Calculated properties

Calculations on FeNi₅Pt₆ (No. 65) with r²SCAN yield a plasma frequency of 6.02 eV, a rms Fermi velocity of 4.77 ×10⁵ m/s, a resistivity times mean free path of 8.32 ×10⁻¹⁶ Ω m², a lowest plasma frequency of 5.58 eV, a highest plasma frequency of 6.26 eV and a resistivity times mean free path along best axis of 7.73 ×10⁻¹⁶ Ω m². Calculations on MgPd6Au5 (Immm) with r²SCAN yield a plasma frequency of 5.00 eV, a rms Fermi velocity of 5.91 ×10⁵ m/s, a resistivity times mean free path of 13.6 ×10⁻¹⁶ Ω m², a lowest plasma frequency of 4.76 eV, a highest plasma frequency of 5.36 eV and a resistivity times mean free path along best axis of 12.6 ×10⁻¹⁶ Ω m². With r²SCAN, we obtain for Ba₃Pt₄Zn₂In₂ (No. 164) a plasma frequency of 3.50 eV, a rms Fermi velocity of 5.98 ×10⁵ m/s, a resistivity times mean free path of 25.5 ×10⁻¹⁶ Ω m², a lowest plasma frequency of 2.55 eV, a highest plasma frequency of 3.89 eV and a resistivity times mean free path along best axis of 20.8 ×10⁻¹⁶ Ω m². With r²SCAN, we obtain for Rh₂AuSn (No. 225) a plasma frequency of 4.83 eV, a rms Fermi velocity of 6.95 ×10⁵ m/s and a resistivity times mean free path of 17.4 ×10⁻¹⁶ Ω m². Calculations on Ni₃AuC (No. 221) with r²SCAN yield a plasma frequency of 3.47 eV, a rms Fermi velocity of 3.26 ×10⁵ m/s, a resistivity times mean free path of 14.4 ×10⁻¹⁶ Ω m² and a spin polarisation of current of 41 %. Calculations on Hf₂ZrAuN (No. 123) with r²SCAN yield a plasma frequency of 3.94 eV, a rms Fermi velocity of 4.51 ×10⁵ m/s, a resistivity times mean free path of 14.6 ×10⁻¹⁶ Ω m², a lowest plasma frequency of 3.81 eV, a highest plasma frequency of 4.18 eV and a resistivity times mean free path along best axis of 13.5 ×10⁻¹⁶ Ω m². With r²SCAN, we obtain for Sc₄CuGa₃ (No. 25) a plasma frequency of 3.36 eV, a rms Fermi velocity of 3.56 ×10⁵ m/s, a resistivity times mean free path of 16.7 ×10⁻¹⁶ Ω m², a lowest plasma frequency of 2.17 eV, a highest plasma frequency of 4.54 eV and a resistivity times mean free path along best axis of 10.2 ×10⁻¹⁶ Ω m². With r²SCAN, we obtain for Sr₅Ca₂Sn₃N₂ (No. 65) a plasma frequency of 1.63 eV, a rms Fermi velocity of 3.84 ×10⁵ m/s, a resistivity times mean free path of 79.8 ×10⁻¹⁶ Ω m², a lowest plasma frequency of 0.57 eV, a highest plasma frequency of 2.26 eV and a resistivity times mean free path along best axis of 42.6 ×10⁻¹⁶ Ω m².